{"formula": "LaTiGe3", "sg": "P63/mmc", "case": "structure optimized with r2SCAN", "xc": "r²SCAN + Boltzmann transport with a constant mean free path", "remark": "this method missed its lab check", "Hall carrier concentration nH at 295 K (from the magnitude of the mean RH) [×10²² cm⁻³]": 1.22, "ratio of Hall mobility to mean free path (in nm) at 295 K [cm2/V·s]": 1.55}
{"formula": "SrPtAs", "sg": "P63/mmc", "case": "r2SCAN structure", "xc": "PBEsol + Boltzmann transport with a constant mean free path", "remark": "the same calculation in r2SCAN missed its lab check; so anisotropic that a polycrystal's value can lie far from the mean", "Hall carrier concentration nH at 295 K (from the magnitude of the mean RH) [×10²² cm⁻³]": 1.31, "ratio of Hall mobility to mean free path (in nm) at 295 K [cm2/V·s]": 3.19}
{"formula": "YPd2Ge", "sg": "Pnma", "case": "crystal structure from r²SCAN, lattice constants ordered c < b < a", "xc": "PBEsol + Boltzmann transport with a constant mean free path", "remark": "the same calculation in r2SCAN missed its lab check; so anisotropic that a polycrystal's value can lie far from the mean", "Hall carrier concentration nH at 295 K (from the magnitude of the mean RH) [×10²² cm⁻³]": 1.76, "ratio of Hall mobility to mean free path (in nm) at 295 K [cm2/V·s]": 1.13}
{"formula": "Hf3Nb2Ga3", "sg": "P63/mcm", "case": "structure optimized with r2SCAN", "xc": "LAK + Boltzmann transport with a constant mean free path", "remark": "the same calculation in r2SCAN missed its lab check", "Hall carrier concentration nH at 295 K (from the magnitude of the mean RH) [×10²² cm⁻³]": 0.820, "ratio of Hall mobility to mean free path (in nm) at 295 K [cm2/V·s]": 2.41}
{"formula": "LaCoGe3", "sg": "I4mm", "case": "structure optimized with r2SCAN", "xc": "r²SCAN + Boltzmann transport with a constant mean free path", "remark": "this method missed its lab check; the bands' parts of the mean Hall coefficient nearly cancel, so unequal scattering could change even its sign", "Hall carrier concentration nH at 295 K (from the magnitude of the mean RH) [×10²² cm⁻³]": 6.61, "ratio of Hall mobility to mean free path (in nm) at 295 K [cm2/V·s]": 0.452}
{"formula": "Sc3GaC", "sg": "Pm-3m", "case": "structure optimized with r2SCAN", "xc": "PBEsol + Boltzmann transport with a constant mean free path", "remark": "the same calculation in r2SCAN missed its lab check; its Fermi surface is small, so slight doping could change this greatly", "Hall carrier concentration nH at 295 K (from the magnitude of the mean RH) [×10²² cm⁻³]": 0.0513, "ratio of Hall mobility to mean free path (in nm) at 295 K [cm2/V·s]": 4.56}
{"formula": "pyrite-type CuS2", "case": "structure optimized with r2SCAN", "xc": "PBEsol + Boltzmann transport with a constant mean free path", "remark": "the same calculation in r2SCAN missed its lab check", "Hall carrier concentration nH at 295 K (from the magnitude of the mean RH) [×10²² cm⁻³]": 3.20, "ratio of Hall mobility to mean free path (in nm) at 295 K [cm2/V·s]": 1.51}
{"formula": "Cu2HfIn", "sg": "Fm-3m", "case": "r2SCAN structure", "xc": "r²SCAN + SOC + Boltzmann transport with a constant mean free path", "remark": "the same calculation in r2SCAN missed its lab check", "Hall carrier concentration nH at 295 K (from the magnitude of the mean RH) [×10²² cm⁻³]": 2.43, "ratio of Hall mobility to mean free path (in nm) at 295 K [cm2/V·s]": 2.05}
{"formula": "Ca3Ga5", "sg": "Cmcm", "case": "r2SCAN-relaxed structure, a < b < c", "xc": "HSE06 + Boltzmann transport with a constant mean free path", "remark": "the same calculation in r2SCAN missed its lab check; so anisotropic that a polycrystal's value can lie far from the mean", "Hall carrier concentration nH at 295 K (from the magnitude of the mean RH) [×10²² cm⁻³]": 1.31, "ratio of Hall mobility to mean free path (in nm) at 295 K [cm2/V·s]": 1.48}
{"formula": "Sc2RuSi2", "sg": "C2/m", "case": "r2SCAN structure, axes b < c < a", "xc": "PBEsol + Boltzmann transport with a constant mean free path", "remark": "the same calculation in r2SCAN missed its lab check; so anisotropic that a polycrystal's value can lie far from the mean", "Hall carrier concentration nH at 295 K (from the magnitude of the mean RH) [×10²² cm⁻³]": 7.99, "ratio of Hall mobility to mean free path (in nm) at 295 K [cm2/V·s]": 0.293}
{"formula": "Mg2Cu", "sg": "Fddd", "case": "r2SCAN-relaxed structure, a < b < c", "xc": "PBEsol + Boltzmann transport with a constant mean free path", "remark": "the same calculation in r2SCAN missed its lab check", "Hall carrier concentration nH at 295 K (from the magnitude of the mean RH) [×10²² cm⁻³]": 13.3, "ratio of Hall mobility to mean free path (in nm) at 295 K [cm2/V·s]": 0.357}
{"formula": "CsCl-type PdIn", "case": "structure optimized with r2SCAN", "xc": "r²SCAN + SOC + Boltzmann transport with a constant mean free path", "remark": "the same calculation in r2SCAN missed its lab check", "Hall carrier concentration nH at 295 K (from the magnitude of the mean RH) [×10²² cm⁻³]": 9.57, "ratio of Hall mobility to mean free path (in nm) at 295 K [cm2/V·s]": 0.720}
{"formula": "A15 Nb3Si", "sg": "Pm-3n", "case": "r2SCAN structure", "xc": "LAK + Boltzmann transport with a constant mean free path", "remark": "the same calculation in r2SCAN missed its lab check; the lattice has imaginary phonons at 295 K in one or more functionals", "Hall carrier concentration nH at 295 K (from the magnitude of the mean RH) [×10²² cm⁻³]": 3.88, "ratio of Hall mobility to mean free path (in nm) at 295 K [cm2/V·s]": 1.72}
{"formula": "Ba2Bi3", "sg": "Immm", "case": "r2SCAN-relaxed structure, a < b < c", "xc": "HSE06 + Boltzmann transport with a constant mean free path", "remark": "the same calculation in r2SCAN missed its lab check; without dispersion, so weakly bound layers or chains may lie too far apart; so anisotropic that a polycrystal's value can lie far from the mean", "Hall carrier concentration nH at 295 K (from the magnitude of the mean RH) [×10²² cm⁻³]": 0.562, "ratio of Hall mobility to mean free path (in nm) at 295 K [cm2/V·s]": 4.07}
{"formula": "stage-1 LiC6", "case": "structure optimized with r2SCAN", "xc": "HSE06 + Boltzmann transport with a constant mean free path", "remark": "the same calculation in r2SCAN missed its lab check; so anisotropic that a polycrystal's value can lie far from the mean", "Hall carrier concentration nH at 295 K (from the magnitude of the mean RH) [×10²² cm⁻³]": 2.47, "ratio of Hall mobility to mean free path (in nm) at 295 K [cm2/V·s]": 1.98}
{"formula": "Ba", "sg": "Im-3m", "case": "structure optimized with r2SCAN", "xc": "HSE06 + Boltzmann transport with a constant mean free path", "remark": "the same calculation in r2SCAN missed its lab check; the structure isn't fully relaxed", "Hall carrier concentration nH at 295 K (from the magnitude of the mean RH) [×10²² cm⁻³]": 0.804, "ratio of Hall mobility to mean free path (in nm) at 295 K [cm2/V·s]": 2.84}
{"formula": "CaCu", "sg": "P21/m", "case": "relaxed using the r2SCAN functional, b the shortest axis and c the longest", "xc": "PBEsol + Boltzmann transport with a constant mean free path", "remark": "the same calculation in r2SCAN missed its lab check; so anisotropic that a polycrystal's value can lie far from the mean", "Hall carrier concentration nH at 295 K (from the magnitude of the mean RH) [×10²² cm⁻³]": 1.80, "ratio of Hall mobility to mean free path (in nm) at 295 K [cm2/V·s]": 1.87}
{"formula": "YRu2Ge2", "sg": "I4/mmm", "case": "structure optimized with r2SCAN", "xc": "LAK + Boltzmann transport with a constant mean free path", "remark": "the same calculation in r2SCAN missed its lab check", "Hall carrier concentration nH at 295 K (from the magnitude of the mean RH) [×10²² cm⁻³]": 3.45, "ratio of Hall mobility to mean free path (in nm) at 295 K [cm2/V·s]": 1.22}
{"formula": "LaAuSn", "sg": "P63mc", "case": "structure optimized with r2SCAN", "xc": "r²SCAN + Boltzmann transport with a constant mean free path", "remark": "this method missed its lab check; its Fermi surface is small, so slight doping could change this greatly", "Hall carrier concentration nH at 295 K (from the magnitude of the mean RH) [×10²² cm⁻³]": 0.0675, "ratio of Hall mobility to mean free path (in nm) at 295 K [cm2/V·s]": 3.42}
{"formula": "Hf2Pd", "sg": "I4/mmm", "case": "structure optimized with r2SCAN", "xc": "LAK + Boltzmann transport with a constant mean free path", "remark": "the same calculation in r2SCAN missed its lab check", "Hall carrier concentration nH at 295 K (from the magnitude of the mean RH) [×10²² cm⁻³]": 4.45, "ratio of Hall mobility to mean free path (in nm) at 295 K [cm2/V·s]": 1.16}
{"formula": "Li4Ba3Sb4", "sg": "Immm", "case": "r2SCAN structure, axes a < b < c", "xc": "PBEsol + Boltzmann transport with a constant mean free path", "remark": "the same calculation in r2SCAN missed its lab check; without dispersion, so weakly bound layers or chains may lie too far apart; it has a gap, or nearly one, in some functional, so may be no metal; so anisotropic that a polycrystal's value can lie far from the mean", "Hall carrier concentration nH at 295 K (from the magnitude of the mean RH) [×10²² cm⁻³]": 0.0438, "ratio of Hall mobility to mean free path (in nm) at 295 K [cm2/V·s]": 10.6}
{"formula": "Mg2Ir5AlB2", "sg": "P4/mbm", "case": "r2SCAN structure", "xc": "LAK + Boltzmann transport with a constant mean free path", "remark": "the same calculation in r2SCAN missed its lab check; so anisotropic that a polycrystal's value can lie far from the mean", "Hall carrier concentration nH at 295 K (from the magnitude of the mean RH) [×10²² cm⁻³]": 3.04, "ratio of Hall mobility to mean free path (in nm) at 295 K [cm2/V·s]": 1.33}
{"formula": "Nb3Al2C", "sg": "P4132", "case": "r2SCAN structure", "xc": "HSE06 + Boltzmann transport with a constant mean free path", "remark": "the same calculation in r2SCAN missed its lab check", "Hall carrier concentration nH at 295 K (from the magnitude of the mean RH) [×10²² cm⁻³]": 0.432, "ratio of Hall mobility to mean free path (in nm) at 295 K [cm2/V·s]": 4.04}
{"formula": "Lu2Ni2In", "sg": "P4/mbm", "case": "structure optimized with r2SCAN", "xc": "LAK + Boltzmann transport with a constant mean free path", "remark": "the same calculation in r2SCAN missed its lab check", "Hall carrier concentration nH at 295 K (from the magnitude of the mean RH) [×10²² cm⁻³]": 11.0, "ratio of Hall mobility to mean free path (in nm) at 295 K [cm2/V·s]": 0.351}
{"formula": "β-MgAgSb", "sg": "P4/nmm", "case": "structure optimized with r2SCAN", "xc": "r²SCAN + SOC + Boltzmann transport with a constant mean free path", "remark": "the same calculation in r2SCAN missed its lab check", "Hall carrier concentration nH at 295 K (from the magnitude of the mean RH) [×10²² cm⁻³]": 0.805, "ratio of Hall mobility to mean free path (in nm) at 295 K [cm2/V·s]": 1.08}
{"formula": "Ni4Au2Si7", "sg": "C2/m", "case": "r2SCAN structure, axes b < c < a", "xc": "LAK + Boltzmann transport with a constant mean free path", "remark": "the same calculation in r2SCAN missed its lab check; so anisotropic that a polycrystal's value can lie far from the mean", "Hall carrier concentration nH at 295 K (from the magnitude of the mean RH) [×10²² cm⁻³]": 0.721, "ratio of Hall mobility to mean free path (in nm) at 295 K [cm2/V·s]": 3.44}
{"formula": "Lu8Te", "sg": "P-62m", "case": "r2SCAN structure", "xc": "HSE06 + Boltzmann transport with a constant mean free path", "remark": "the same calculation in r2SCAN missed its lab check; so anisotropic that a polycrystal's value can lie far from the mean", "Hall carrier concentration nH at 295 K (from the magnitude of the mean RH) [×10²² cm⁻³]": 3.30, "ratio of Hall mobility to mean free path (in nm) at 295 K [cm2/V·s]": 0.844}
{"formula": "Pt5TlSi", "sg": "P4/mmm", "case": "r2SCAN structure", "xc": "PBEsol + Boltzmann transport with a constant mean free path", "remark": "the same calculation in r2SCAN missed its lab check", "Hall carrier concentration nH at 295 K (from the magnitude of the mean RH) [×10²² cm⁻³]": 1.20, "ratio of Hall mobility to mean free path (in nm) at 295 K [cm2/V·s]": 3.73}
{"formula": "YAl2Ge2", "sg": "P-3m1", "case": "r2SCAN structure", "xc": "r²SCAN + Boltzmann transport with a constant mean free path", "remark": "this method missed its lab check; so anisotropic that a polycrystal's value can lie far from the mean", "Hall carrier concentration nH at 295 K (from the magnitude of the mean RH) [×10²² cm⁻³]": 1.16, "ratio of Hall mobility to mean free path (in nm) at 295 K [cm2/V·s]": 2.98}
{"formula": "Zr5CuSn3", "sg": "P63/mcm", "case": "structure optimized with r2SCAN", "xc": "r²SCAN + Boltzmann transport with a constant mean free path", "remark": "this method missed its lab check; may not be converged; the bands' parts of the mean Hall coefficient nearly cancel, so unequal scattering could change even its sign; so anisotropic that a polycrystal's value can lie far from the mean", "Hall carrier concentration nH at 295 K (from the magnitude of the mean RH) [×10²² cm⁻³]": 4.39, "ratio of Hall mobility to mean free path (in nm) at 295 K [cm2/V·s]": 0.696}
{"formula": "Sc2Pt", "sg": "Pnma", "case": "r2SCAN structure, axes b < a < c", "xc": "LAK + Boltzmann transport with a constant mean free path", "remark": "the same calculation in r2SCAN missed its lab check; so anisotropic that a polycrystal's value can lie far from the mean", "Hall carrier concentration nH at 295 K (from the magnitude of the mean RH) [×10²² cm⁻³]": 12.4, "ratio of Hall mobility to mean free path (in nm) at 295 K [cm2/V·s]": 0.226}
{"formula": "Cs3Cu8Se6", "sg": "C2/m", "case": "crystal structure from r²SCAN, cell edges b, c, a in order of increasing length", "xc": "PBEsol + Boltzmann transport with a constant mean free path", "remark": "the same calculation in r2SCAN missed its lab check; the mean Hall coefficient's sign depends on the scattering that is assumed; so anisotropic that a polycrystal's value can lie far from the mean", "Hall carrier concentration nH at 295 K (from the magnitude of the mean RH) [×10²² cm⁻³]": 1.60, "ratio of Hall mobility to mean free path (in nm) at 295 K [cm2/V·s]": 0.678}